r2SCAN+rVV10 gives octafluorocyclobutane adsorbed on amorphous Al2O3 with 7.2 F per nm² (coverage 0.90 per nm², intact) (remark: one small patch, and a learned potential made the glass; the surface is metastable, as it has a lower form) a shortest adsorbate–surface F–Al distance of 2.21 Å and a largest Δd(C-F) on adsorption of 0.043 Å.